GGA-PBEsol predicts that PtNi3Ge4 (Pm) (+0.75% biaxial strain in the (100) plane) (remark: doubtful) has an E$_{strain}$ of 0.884 meV atom⁻¹.

PET-OMAD-S (machine-learned potential) predicts that BaBiO2Br (I4mm) (+1% uniaxial strain along [110]) has an E$_{strain}$ of 0.705 meV atom⁻¹ and a σ (uniaxial, tension positive) of 0.993 GPa.

PET-OMat-S (machine-learned potential) predicts that MnFe$_2$Pd$_4$Ni$_5$ (Pmm2, #25) ((001) biaxial strain, ε = +1%) has an E$_{strain}$ of 1.570 meV atom⁻¹ and an average in-plane stress (tensile positive) of 1.918 GPa.

DFT-LDA gives In$_4$PAs$_2$Sb (Pm, #6) (uniaxial [010] strain of -3%) an E$_{strain}$ of 6.339 meV atom⁻¹ and a σ (uniaxial, tension positive) of -2.401 GPa.

PET-OMAD-S+D3(BJ) (machine-learned potential) predicts that NaLiNb$_2$O$_6$ (R3, #146) ((0001) biaxial strain, ε = -0.8%) has an E$_{strain}$ of 1.521 meV atom⁻¹ and an average in-plane stress (tensile positive) of -2.621 GPa.

GGA-PBEsol predicts that MgHgS2 (P-4m2) (-3.6% biaxial strain in the (001) plane) has an E$_{strain}$ of 9.759 meV atom⁻¹ and an average in-plane stress (tensile positive) of -1.840 GPa.

EAM (force field) predicts that TiTa (Cmmm) (+2.4% uniaxial strain along [100], other dimensions held) has an E$_{strain}$ of 5.377 meV atom⁻¹ and a σ (uniaxial, tension positive) of 3.997 GPa.

PET-OMAD-S (machine-learned potential) gives TaNbSb$_2$O$_{10}$ (Pm, #6) ((100) biaxial strain, ε = +1.5%) an E$_{strain}$ of 6.874 meV atom⁻¹ and an average in-plane stress (tensile positive) of 5.421 GPa.

PET-OMAD-S (machine-learned potential) gives HfZrTi2Si8 (Cm) (+1% biaxial strain in the (001) plane, other dimensions held) an E$_{strain}$ of 3.159 meV atom⁻¹ and an average in-plane stress (tensile positive) of 3.315 GPa.

GGA-PBEsol predicts that TaNbO5 (Pmc21) (-1.2% biaxial strain in the (010) plane) has an E$_{strain}$ of 1.768 meV atom⁻¹ and an average in-plane stress (tensile positive) of -1.001 GPa.

GGA-PBEsol gives a nanosheet of lead(II) oxide (ΔL/L$_0$ = +3% along the in-plane direction orthogonal to a shortest lattice vector, other dimensions clamped) an E$_{strain}$ of 2.717 meV atom⁻¹ and a uniaxial stress as force per unit width (positive for tension) of 0.756 N/m.

SCAN predicts that cubic LaAlO3 (Pm-3m) (+3% biaxial strain in the (110) plane) has an E$_{strain}$ of 26.06 meV atom⁻¹ and an average in-plane stress (tensile positive) of 12.56 GPa.

GGA-PBEsol gives In$_3$Ga$_2$As$_2$Sb$_3$ (Cm, #8) (uniaxial [100] strain of -1.5%) an E$_{strain}$ of 1.741 meV atom⁻¹ and a σ (uniaxial, tension positive) of -1.228 GPa.

PBE+D3(BJ) gives Ge$_2$CO$_2$ (I$\bar{4}$m2, #119) ((001) biaxial strain, ε = -2%) an E$_{strain}$ of 8.811 meV atom⁻¹ and an average in-plane stress (tensile positive) of -5.817 GPa.

PET-MAD-S 1.6 (machine-learned potential) predicts that tantalum pentoxide (Cmmm, #65) ((100) biaxial strain, ε = +2%) has an E$_{strain}$ of 15.83 meV atom⁻¹ and an average in-plane stress (tensile positive) of 8.889 GPa.

GGA-PBEsol gives a nanosheet of SnSiS$_2$Se$_2$ (biaxial in-plane strain ε = +1.5%) an E$_{strain}$ of 4.985 meV atom⁻¹ and a mean in-plane 2D stress (positive = tensile) of 1.500 N/m.